[EAM (force field)] Ag2Al5Ni [Pmm2, No. 25] (remark: doubtful: it relaxed to a cell whose proportions differ from the given one's by over 8%; without LO-TO splitting): ω_max(Γ) = 281 cm^-1
[r2SCANh] Cd2CsN4RbY2 [P222, No. 16]: computed bandgap energy = 1.14 eV
[GGA-PBE] tetragonal O2Zr(100) slab, 3.6 Å slab: computed bandgap energy = 3.60 eV; vs lab value: bulk O2Zr (tetragonal, P42/nmc): band gap 5.8 eV
[GGA-PBE] cubic H2Lu, neutral vacant Lu site, supercell size: 24 atoms, chemical potential limit: Lu-rich: ΔEf = 3.15 eV